Computed values

| compound | case | theory | remark | ⁷¹Ga quadrupole coupling C_Q (eQV_zz/h) [MHz] |
|---|---|---|---|---|
| amorphous InGaZnO₄ (a-InGaZnO₄) | Ga atom (bonded to 4 O; 3.89 Å from the defect) at an O vacancy holding one H (charge -1; as H on metal; the missing O was bonded to 2 Ga and 1 Zn; nearest metals In at 2.0 Å, In at 2.1 Å, In at 2.4 Å, Ga at 2.8 Å and Ga at 3.5 Å) | HSE06 on r2SCAN geometries | such values missed their lab check; a learned potential made the glass; it may ionize in a larger cell; metals trap two of the electrons, and in HSE06 such forms are almost never as stable as charge +1 | -27.0 |